## In4SnTe7 (space group Pmn21)
r²SCAN+rVV10 results
elastic shear modulus: 9 GPa
modulus of elasticity: 23 GPa

## La2Te2S (space group Pnma)
r²SCAN+rVV10 results
elastic shear modulus: 23 GPa
modulus of elasticity: 60 GPa

## Ag3O4 (silver(II,III) oxide) (space group #14)
r2SCAN results
elastic shear modulus: 30 GPa
modulus of elasticity: 79 GPa

## Mn2FeB2 (space group P4/mbm)
r2SCAN results
elastic shear modulus: 164 GPa
modulus of elasticity: 394 GPa